Simulation summary

Within LDA, an antiparallel bilayer of H-WTe2 on HfS2 in AbC CbC stacking (sites lettered from the bottom, anions in capitals, strained to a common lattice) (remark: not checked against measurements; rough, as the gap is nearly or fully closed) is found to have an energy relative to AbC AcA stacking of 89.55 meV per unit cell, an interlayer distance between facing atomic planes of 3.676 angstrom and an electrostatic potential difference (vacuum above minus vacuum below) of 513.4 mV.